Ge dangling bond (backed by two Ge and one O) with P in place of the Ge near the interface of SiO2 on Ge(001), at a depth of 0.6 Å in the Ge from interface 1
functional: r2SCAN
remark: one site in one model; not checked against measurements
passivation reaction energy (negative if exothermic) exchanging atoms with black P and Ge (Fermi level at mid-gap of Ge): -0.41 eV